First-principles data

non-crystalline InGaZnO4, In atom (neighbours O at 2.09, 2.10, 2.12, 2.17 and 2.50 Å; nearest metal In at 3.18 Å; 2.4 Å from the defect) at an O vacancy (charge +2; the missing O was bonded to 3 In and 1 Zn; nearest metals In at 2.1 Å, Zn at 2.2 Å, In at 2.4 Å, In at 2.9 Å and Ga at 3.0 Å) by LAK on r2SCAN geometries (remark: such values missed their lab check, which had only other elements; a learned potential made the glass) => ¹¹⁵In nuclear quadrupole coupling constant (C_Q) 385 MHz, quadrupole asymmetry parameter η 0.67